Computed values

| crystal | symmetry | method | Re εr at 633 nm wavelength | ε″(633 nm) |
|---|---|---|---|---|
| TmFe6Sn6 | P6/mmm | r²SCAN | 5.5 | 24 |
| Sc2PdSi | Amm2 | r²SCAN | 0.66 | 17 |
| Sr3Pd7B2 | R-3m | r²SCAN | 0.33 | 15 |
| TiTaMo | Cmcm | r²SCAN | -6.4 | 24 |
| FeCoGa2 | P4/mmm | r²SCAN | 3.3 | 23 |
| B2 ScAg | - | r²SCAN | -1.9 | 6.1 |
| BaGe | Cmcm | r²SCAN | 10 | 12 |
| ScNi5In7 | Imm2 | r²SCAN | 4.2 | 20 |
| Sr4N2Br | R-3m | r2SCAN+rVV10 | 5.6 | 1.4 |
| Sc3Ag4Sn4 | Immm | r²SCAN | 5.5 | 24 |
| Ni3Pt | P6_3/mmc | r²SCAN | -16 | 21 |
| ZrPd2Pt8 | C2/m | r²SCAN | -17 | 27 |
| Sr2Pt3ZnGe4 | P-4m2 | r²SCAN | -6.3 | 14 |
| Sc5RuGa4 | P4/mmm | r²SCAN | 0.45 | 28 |
| Sc6Ru5Si | Cmmm | r²SCAN | 0.67 | 15 |
| Cu2ZnMnS4 | I-42m | r²SCAN | 2.2 | 0.58 |
| CaAu2Zn2Ga | P-3m1 | r²SCAN | -14 | 19 |
| MgZn3Ga | P2_1/m | r²SCAN | -22 | 45 |
| HfNiPd | Amm2 | r²SCAN | 4.0 | 21 |
| La6YS8 | Fm-3m | r2SCAN+rVV10 | 0.43 | 1.6 |
| Ag4AuGa | Amm2 | r²SCAN | -21 | 10 |
| LaMgPt2Zn2 | P-3m1 | r²SCAN | -7.8 | 21 |
| SrLaFe2O6 | R32 | r2SCAN+U | 4.4 | 1.6 |
| Sr2LaSb2 | P-3m1 | r2SCAN+rVV10 | 13 | 7.0 |
| Sc2HfIr3Ge3 | Amm2 | r²SCAN | 6.5 | 19 |
| C15 GdIr2 | - | r²SCAN | -8.8 | 36 |
| Ti6SiC4 | Cmcm | r²SCAN | 9.5 | 22 |
| Hf3NiCu2 | Cmmm | r²SCAN | -2.2 | 14 |
| CaGa2Si2 | P-3m1 | r²SCAN | 15 | 19 |
| La2PdAl7 | P-4m2 | r²SCAN | -8.6 | 29 |
| AgTiTe3 | P2_1/m | r2SCAN+rVV10 | -1.9 | 10 |
| BaLaMg2In2 | P-3m1 | r²SCAN | 1.2 | 22 |